Computed values

Calculations on Pt₄CuAl₁₀ in I4/mmm, no. 139 (uniaxial strain ε = +1.2% along [110]) with SevenNet-l3i5 (machine-learned potential) yield an energy relative to the unstrained cell of 0.210 meV/atom and a uniaxial stress, positive in tension of 0.319 GPa. Calculations on RhPt2 in P-3m1 (+0.75% biaxial strain in the (0001) plane) with CHGNet 0.3.0 (machine-learned potential) yield an energy relative to the unstrained cell of 1.259 meV/atom and a mean in-plane stress, positive in tension of 1.825 GPa. Calculations on zinc silicon nitride (ZnSiN₂) in P3m1, no. 156 (strained +1.5% in shear between [112̄0] and [11̄00]) with PET-MAD-S 1.6 (machine-learned potential) yield an energy relative to the unstrained cell of 0.767 meV/atom and a shear stress of 1.588 GPa. Calculations on Si2GeSn in P3m1 (+3% biaxial strain in the (0001) plane) with PET-OMAD-S (machine-learned potential) yield an energy relative to the unstrained cell of 17.67 meV/atom and a mean in-plane stress, positive in tension of 3.778 GPa.